{"formula": "AlN", "case": "Hf-on-Al substitution neighboring a Zn-on-Al substitution, charge +1, spin 1/2, about Cs symmetry, nucleus: N with 3 Al at 1.90 Å and 1 Zn at 2.19 Å, with the most spin", "xc": "PBEsol on HSE06 geometries", "isotropic ¹⁴N hyperfine coupling a [MHz]": 10.1, "axial ¹⁴N hyperfine coupling b (A∥ = a + 2b) [MHz]": 18.8, "quadrupole coupling eQVzz/h of ¹⁴N [MHz]": 3.76, "net spin on the atom (in its Voronoi cell) [electrons]": 0.397}